[rev-vdW-DF2] gaseous Ru(C5H3BrI)(C5H5) (C5H3BrI has SMILES Brc1c[cH-]cc1I), from the crystal with space group P212121, 4 formula units per primitive cell, hypothetical packing copied from the Fe analogue: dipole moment = 2.65 D, lowest harmonic wavenumber = 19 cm-1, mean Ru-C bond length = 2.179 Å
[ωB97M-V without VV10//ωB97X-D3(BJ)] gaseous Mo(NtBu)F, name: (tert-butylimido)fluoromolybdenum: dipole moment = 2.85 D
[ωB97M-V without VV10//ωB97X-D3(BJ)] gaseous BCl3, name: boron trichloride: dipole moment = 0.00 D, mean static electronic polarizability = 8.30 Å³
[ωB97M-V without VV10//ωB97X-D3(BJ)] gaseous Al(OSiH3), name: (siloxo)aluminium: dipole moment = 0.66 D
[scalar-relativistic r²SCAN] isolated neutral B–Ag atom pair, lowest electronic state located, positive if the negative end points away from Ag: dipole moment (0.125 Å apart) = -0.74 D, dipole moment (0.15 Å apart) = -0.80 D, dipole moment (0.2 Å apart) = -0.03 D, dipole moment (0.25 Å apart) = 0.96 D, dipole moment (0.3 Å apart) = 0.53 D, dipole moment (0.35 Å apart) = -0.01 D
[ωB97X-D3(BJ)] gaseous C6H5NHSiH2OSiH2OSiH2OSiH2OH: dipole moment = 2.01 D
[ωB97M-V without VV10//ωB97X-D3(BJ)] gaseous CHFBr, name: bromofluoromethyl radical: dipole moment = 1.09 D
[ωB97M-V without VV10//ωB97X-D3(BJ)] gaseous PbH3, name: lead trihydride: dipole moment = 0.51 D
[scalar-relativistic r²SCAN] isolated neutral Co–Ag atom pair, lowest electronic state located, positive if the negative end points away from Ag: dipole moment (0.7 Å apart) = 1.26 D, dipole moment (0.8 Å apart) = 1.18 D, dipole moment (0.9 Å apart) = 1.39 D, dipole moment (1 Å apart) = 0.86 D, dipole moment (1.1 Å apart) = 0.56 D, dipole moment (1.2 Å apart) = 0.54 D
[PBE0-D3(BJ)] gaseous AlMe2Cl(PH3): dipole moment = 4.41 D, HOMO energy = -7.36 eV, calculated HOMO-LUMO gap = 6.69 eV, zero-point energy = 261.0 kJ/mol, standard entropy at 298 K = 420 J/(mol K), harmonic wavenumber of the strongest infrared band = 686 cm-1
[ωB97M-V without VV10//ωB97X-D3(BJ)] gaseous IrF3(NH2), name: amidotrifluoroiridium: dipole moment = 4.59 D
[ωB97X-D3(BJ)] gaseous Ir(NH2NH)(chd), chd: 1,3-cyclohexadiene: dipole moment = 2.71 D